Simulation summary

a 3-atom Zn cluster on bare monoclinic HfO2(-111), lowest heaped or upright form
functional: r²SCAN+rVV10
min. d(Zn–Zn), intracluster: 2.56 Å
minimum distance to surface O atoms: 2.01 Å
net atomic charge summed over the cluster, Bader method: 0.15 e
Hirshfeld-partitioned net spin moment on the supported cluster: 0.0 μ_B
adhesion energy relative to the free cluster frozen in its supported geometry (positive = bound): 1.19 eV

amorphous oxide with a metal composition of In:Ga:Zn = 5:1:6, 36 Zn atoms, sample 1, generated by quenching, no defect introduced
functional: r²SCAN with semicore states
remark: such values missed their lab check; a learned potential made the glass
absolute zinc-67 quadrupolar coupling C_Q averaged over all zinc atoms: 21.3 MHz
mean zinc-67 quadrupolar coupling magnitude C_Q for the 23 atoms with 4 oxygen nearest neighbours: 19.9 MHz
mean zinc-67 quadrupolar coupling magnitude C_Q for the 11 atoms with 5 oxygen nearest neighbours: 18.4 MHz

a-Al2O3 slab with 7.2 surface OH per nm², reaction O-[C3H7Cl2Si]* + MoO2Cl2 → O-MoOCl2(O[C3H7Cl2Si])* at a full inhibitor layer of trichloro(propyl)silane (bound by Si(nPr)Cl3 + H* → SiC3H7Cl2* + HCl; 2.7 per nm²), less one molecule per cell,, supercell area of 1.11 nm²
functional: HSE06-D3(BJ)//r²SCAN+rVV10
remark: not checked against measurements; from a constrained structure, not a true saddle; one patch of a glass that a learned potential made; the slab has a lower form
transition-state energy relative to the separated reactants: -0.17 eV
Ea from the adsorbed state: 1.11 eV

ordered Hf0.5Zr0.5O2 (space group #7), Ti at the Hf position (Ti_Hf), polar orthorhombic phase, Hf and Zr in alternate (001) planes, charge +2, spin 1, about C1 symmetry, nucleus: Hf with 7 O at 2.11 to 2.22 Å, 3.28 Å from the atom with the most spin
functional: DD-PBE0 on HSE06 geometries
remark: a lower, rearranged state exists
spin-up minus spin-down electron count in the atom's Voronoi cell: -0.008 electrons

a-In-Zn-O (In:Zn = 1:2) containing an O_i defect, at a site where it rests at charge 0 as a peroxide ion, with O bonded to In at 2.18 Å, In at 2.23 Å, In at 2.32 Å, and O bonded to Zn at 2.02 Å, Zn at 2.05 Å, Zn at 2.27 Å
functional: r²SCAN
remark: a learned potential made the glass; not checked against measurements, and a related check on crystals missed; a single hole may be bound too weakly; one site in one model; includes a lasting rearrangement of the glass; a lower form of another sort isn't counted
E_CBM - E(-1/0): 0.20 eV
E_CBM - E(-2/-1): 0.72 eV
E(-1/0) - E_VBM: 0.62 eV
E(-2/-1) - E_VBM: 0.10 eV

Rh (space group Fm-3m), under a constant hydrostatic tension of 2 GPa, in tension along [111], other stresses relaxed, stress and strain counted from the hydrostatic state
functional: RPBE
remark: past the first instability in r2SCAN
true tensile stress at 25% strain: 31.6 GPa

the gas-phase dissociation MgH(OMe)⁺ → MgH⁺ + OCH3
functional: ωB97M-V//ωB97X-D3(BJ)
remark: not checked against measurements
E_diss at 0 K: 1.91 eV

Al0.67Sc0.33N (wurtzite), In content 12.5% of cation sites, no applied stress, one SQS realization with cell contents Al26Sc16In6N48, uniformly poled (one domain)
functional: LDA
remark: the same calculation in r2SCAN+rVV10 missed its lab check
piezoelectric charge coefficient (d33): 26.9 pm/V
piezoelectric charge coefficient (d31): -9.9 pm/V
piezoelectric charge coefficient (d15): -3.2 pm/V
effective d33,f of a film clamped by its substrate, along c: 13.15 pm/V